a-Si–Y–Al–O–N (13.9 at.% Si, 13.5 at.% Y, 12.3 at.% Al, 48.3 at.% O and 12.1 at.% N) by r²SCAN (remark: a learned potential made the glass) => low-frequency dielectric constant 10.9
amorphous B70Si30 oxynitride with 50% N by r2SCAN with HSE06's shift (remark: a learned potential made the glass) => calculated Tauc gap 5.01 eV, n at 633 nm 1.686
a-Zr₅NbB₄ by r²SCAN (remark: a learned potential made the glass) => material density 6.246 g cm⁻³, average distance between bonded atoms 2.793 Å, E_form -0.318 eV/atom
a-AgGeTeS (atomic ratio Ag:Ge:Te:S = 10:23:37:30) by r2SCAN+rVV10 (remark: a learned potential made the glass) => material density 4.866 g cm⁻³, elastic modulus 24.6 GPa, mean number of nearest neighbours 2.97, average distance between bonded atoms 2.552 Å, E_form -0.0705 eV/atom